{"compound": "nickel monoarsenide", "space_group": "P63/mmc, #194", "system": "B4-type starting model", "method": "revPBE", "energy relative to the P63/mmc structure [meV/atom]": 320.7}
{"compound": "NaS", "space_group": "Pm-3m", "method": "revPBE", "remark": "doubtful: it includes the strain energy of another functional's geometry", "energy relative to the P63/mmc structure [meV/atom]": 358.4}
{"compound": "boron nitride", "space_group": "Fmm2, #42", "method": "rSCAN", "remark": "doubtful: it includes the strain energy of another functional's geometry", "energy relative to the P63/mmc structure [meV/atom]": -0.37}
{"compound": "bcc elemental tin", "method": "PET-OMAD-S (machine-learned potential)", "energy relative to the P63/mmc structure [meV/atom]": -4.26}
{"compound": "sodium monosulfide", "space_group": "Pnma, #62", "method": "PET-OMat-S (machine-learned potential)", "energy relative to the P63/mmc structure [meV/atom]": -63.92}
{"compound": "wurtzite copper monobromide", "method": "DFT (r2SCAN)", "remark": "doubtful: it includes the strain energy of another functional's geometry", "energy relative to the P63/mmc structure [meV/atom]": -55.35}
{"compound": "vanadium(III) nitride", "space_group": "P63mc, #186", "method": "DFT-LDA", "remark": "doubtful: it includes the strain energy of another functional's geometry", "energy relative to the P63/mmc structure [meV/atom]": 384.5}
{"compound": "A15 Cr3Pt", "system": "P42/mmc symmetry prior to optimization", "method": "vdW-DF-C09", "remark": "doubtful: it includes the strain energy of another functional's geometry", "energy relative to the P63/mmc structure [meV/atom]": -12.05}
{"compound": "sodium monoxide", "space_group": "Pnma, #62", "method": "WC", "remark": "doubtful: it includes the strain energy of another functional's geometry", "energy relative to the P63/mmc structure [meV/atom]": -91.12}
{"compound": "Mn3Ge", "space_group": "Pm-3m, #221", "method": "DFT-LDA", "remark": "doubtful: it includes the strain energy of another functional's geometry", "energy relative to the P63/mmc structure [meV/atom]": 42.65}
{"compound": "CeNiSn", "space_group": "Pnma, #62", "system": "orthorhombic Pna2_1 symmetry before relaxation", "method": "LAK", "remark": "doubtful: it includes the strain energy of another functional's geometry", "energy relative to the P63/mmc structure [meV/atom]": -32.63}
{"compound": "cubic BaZrO3", "space_group": "Pm-3m", "system": "started as Amm2", "method": "SevenNet-l3i5 (machine-learned potential)", "energy relative to the P63/mmc structure [meV/atom]": -53.62}